crystal & symmetry & system & expt. & theory & remark & result \\
\hline
WNiPd & Pmmn & neutral Ni vacancy, Ni-rich & - & r²SCAN & - & E_f 2.20 eV \\
Be5Sb2Te4 & I-4m2, No. 119 & - & - & r2SCAN+rVV10 & - & volume 23.3 A^3/atom \\
Si3O4 & C2, No. 5 & - & - & r²SCAN & - & net magnetic moment μ 0.00 μB per atom \\
β-Mg3As2 & - & - & Mg3As2 (Mn2O3 type, Ia-3): density = 3.148 g/cm³ & r²SCAN & - & theoretical density 3.51 g/cm³; cohesive energy per atom 2.94 eV per atom \\
Sc9K2Te12 & P-31m, No. 162 & - & - & r2SCAN+rVV10 & - & heat of formation -1.42 eV per atom \\
CuCa4NaRb2I12 & C2/m, No. 12 & - & - & r2SCAN+rVV10 & - & net magnetic moment μ 0.00 μB per atom \\
InScAgNaO4 & P21/m, No. 11 & - & - & r²SCAN & - & ε_elec from r2SCAN 4.38 \\
Mg2In12Sn10PTe23 & Imm2 & (103) surface & - & RPBE & relaxed again to a volume 9% larger than its try's & energy of hydrogen adsorption with the revised Perdew–Burke–Ernzerhof (RPBE) functional -0.19 eV; energy of adsorption of OH (GGA-RPBE) 0.38 eV; DFT-RPBE adsorption energy of atomic hydrogen minus that of OH -0.57 eV \\
TaLi3O4 & P2/c, No. 13 & - & - & r²SCAN & - & bulk modulus 101 GPa \\
Rh7Ru5 & R3m, No. 160 & - & - & r²SCAN & - & theoretical density 12.44 g/cm³; E_hull (compound itself excluded from the hull) 6 meV/atom; cohesive energy per atom 5.80 eV per atom; density of states at the Fermi energy 1.02 per eV per atom \\
Bi2Ba4O & I4mm, No. 107 & - & - & r2SCAN+rVV10 & - & volume 37.1 A^3/atom \\
AcY2S4 & Cmcm, No. 63 & - & - & PBEsol & - & bulk modulus 77 GPa \\
Ga2CaSr2S5F2 & I-4m2, No. 119 & - & - & r2SCAN+rVV10 & - & heat of formation -2.10 eV per atom \\
Si9O2N6 & P21, No. 4 & - & - & r²SCAN & - & theoretical density 2.70 g/cm³; E_hull (compound itself excluded from the hull) 66 meV/atom; cohesive energy per atom 5.76 eV per atom \\
BeB2 & P6/mmm & (0001) surface & - & r2SCAN+rVV10 & - & WF 3.80 eV \\
CuMnGe & P-62m, No. 189 & - & - & r²SCAN & - & calculated bandgap energy 0.00 eV \\